DFT results

According to r²SCAN+rVV10, the band of the S-H stretch of weakly hydrogen-bonded SH2 bonded to Zn (the 3rd highest in wavenumber of 3 such; 2 modes per cell) at the reacting site before the step S-H* + SiMe3(NMe2) → S-SiMe3* + HNMe2 on zinc-blende ZnS(110) with 1 ML of H₂S (one per surface Zn), one-third dissociated into SH and H (1.2 nm² surface cell) has an ω_harm (intensity-weighted mean) of 2310 cm⁻¹ and a harmonic wavenumber ν̃ of the deuterated analogue (D instead of H) of 1661 cm⁻¹.
According to rev-vdW-DF2, the band of the O-H stretch of OH bonded to Hf and Si (one mode per cell) at the reacting site after the step O-HfCl(OH)2* + H2O → O-Hf(OH)3* + HCl (earlier: HfCl4 binds at O-H and loses Cl as HCl, then H2O replaces the grafted group's Cl with OH, releasing HCl (twice)) on (101)-oriented alpha-cristobalite SiO₂ with 4.9 Q3 Si-OH surface sites per nm² (1.6 nm² surface cell) (remark: such values missed their lab check in r2SCAN+rVV10; the product may have lower forms) has an ω_harm of 3574 cm⁻¹.
According to rev-vdW-DF2, the band of the bend of OH bonded to three Ti (mixed with the symmetric Ti-O stretch of O bonded to three Ti; the higher in wavenumber of 2 such; 3 modes per cell) on O-capped TiN(111), 1 ML O at next-layer N sites, H on one O in three (0.9 nm² surface cell) (remark: such values missed their lab check in r2SCAN+rVV10; an idealized termination) has an ω_harm (intensity-weighted mean) of 658 cm⁻¹.
According to r²SCAN+rVV10, the band of the bend of OH bonded to two Hf (the 4th highest in wavenumber of 4 such; one mode per cell) at the reacting site before the step O-H* + HfCl4 → O-HfCl3* + HCl on amorphous HfO2 with 6.7 OH per nm² (1.2 nm² cell) (remark: such values missed their lab check in r2SCAN+rVV10; one small patch, and a learned potential made the glass; less sure, as it couples to atoms that were held) has an ω_harm of 455 cm⁻¹ and a harmonic wavenumber ν̃ of the deuterated analogue (D instead of H) of 339 cm⁻¹.
At the rev-vdW-DF2 level, the band of the C-C stretch of CH bonded to two C and Pt (mixed with the bend of CH bonded to two C and Pt; C-C stretch of CH3 bonded to C; the highest in wavenumber of 3 such; one mode per cell) at the reacting site after the step Pt(MeCp)Me3 → Pt(MeCp)Me2* + Me* on Ru(0001), with a quarter layer of O in hcp hollows (2×2) (1.0 nm² cell) (remark: such values missed their lab check in r2SCAN+rVV10; the product may have lower forms) shows an ω_harm of 1470 cm⁻¹.
At the r²SCAN+rVV10 level, the band of the antisymmetric C-H stretch of CH3 bonded to Si (6 modes per cell) at the reacting site before the step Cl* + SiMe3* → SiMe3Cl (earlier: SiMe3Cl dissociates at its bond to Cl) on Ir(111) (clean) (1.0 nm² surface cell) (remark: such values missed their lab check in r2SCAN+rVV10) shows an ω_harm (intensity-weighted mean) of 3062 cm⁻¹, a band position with Morse anharmonic correction of 2931 cm⁻¹ and a harmonic wavenumber ν̃ of the deuterated analogue (D instead of H) of 2264 cm⁻¹.
According to r2SCAN meta-GGA, Al on La's site next to Hf on La's site in hexagonal La2O3 in P-3m1 (charge -1, C1 symmetry, local vibrational mode: the highest of 4 found about its light atoms, mainly a stretch of O-Al) (remark: its lab check passed, but had no case like this) has a harmonic vibrational wavenumber of 732 cm⁻¹ and a harmonic wavenumber after ¹⁶O → ¹⁸O isotopic substitution of one oxygen atom 1.77 Å from the defect's aluminum of 711 cm⁻¹.
According to r²SCAN+rVV10, the band of the C-C stretch of CH3 bonded to C (mixed with the rock of CH3 bonded to C; the 2nd highest in wavenumber of 3 such; one mode per cell) at the reacting site after the step Si-H* + Mo(NtBu)2(NMe2)2 → Si-Mo(NtBu)2(NMe2)* + HNMe2 on H-terminated Si(100)-(2×1) (one H per dimer atom) (1.2 nm² surface cell) (remark: the product may have lower forms) has an ω_harm of 919 cm⁻¹ and a harmonic wavenumber ν̃ of the deuterated analogue (D instead of H) of 740 cm⁻¹.